compound & case & theory & remark & result \\
\hline
gas-phase reaction Hf(NEtMe)4 → Hf(NHMe)(NEtMe)3 + C2H4 & - & PBE0-D3(BJ) & not checked against measurements & ΔrH(298 K) 91.9 kJ/mol; molar reaction entropy Δ_rS_m at 298 K and 1 bar 168 J/(mol K) \\
gas-phase ligand exchange SiH2I2 + SiH2Cl2 → SiH2ClI + SiH2ClI & - & PW6B95-D3(BJ)//ωB97X-D3(BJ) & not checked against measurements & reaction enthalpy ΔH_r (298 K) 3.8 kJ/mol \\
the gas-phase oxidative addition Mo(CO)5 + HI → MoHI(CO)5 & - & PW6B95-D3(BJ)//ωB97X-D3(BJ) & the same calculation in ωB97M-V missed its lab check on transition metals' reaction enthalpies & reaction enthalpy ΔH_r (298 K) -94.4 kJ/mol \\
gas-phase reaction Hf(CH3)2Cp2 + cyclo[OSiH2OSiH2] → Hf(OSiH2OSiH2CH3)(CH3)Cp2 & second reactant: a molecular model of a siloxane ring of two Si; surface modeled: silica & ωB97M-V//ωB97X-D3(BJ) & not checked against measurements & reaction enthalpy ΔH_r (298 K) -216.9 kJ/mol; reaction Gibbs free energy (T = 100 °C, p = 1 bar) -156.7 kJ/mol; reaction Gibbs free energy (T = 200 °C, p = 1 bar) -138.9 kJ/mol; reaction Gibbs free energy (T = 300 °C, p = 1 bar) -121.0 kJ/mol; reaction Gibbs free energy (T = 400 °C, p = 1 bar) -102.9 kJ/mol \\
exchange reaction SiH2Cl2(g) + SiH2I2(g) → SiHCl2I(g) + SiH3I(g) & - & CCSD(T)//ωB97X-D3(BJ) & not checked against measurements & reaction enthalpy ΔH_r (298 K) 2.1 kJ/mol \\
the gas-phase reaction TaBr5 → TaBr4 + Br & - & CCSD(T)//PBE0-D3(BJ) & not checked against measurements & heat of reaction, ΔH, at 298 K 271.6 kJ/mol \\
gas-phase reaction Sc(OEt)3 → Sc(OH)(OEt)2 + C2H4 & - & r2SCAN-D4//PBE0-D3(BJ) & not checked against measurements & ΔrH(298 K) 68.3 kJ/mol \\
gas-phase reaction BiF3 + H2O → BiF2(OH) + HF & - & PBE0-D3(BJ) & not checked against measurements & ΔrH(298 K) 25.9 kJ/mol; molar reaction entropy Δ_rS_m at 298 K and 1 bar 4 J/(mol K) \\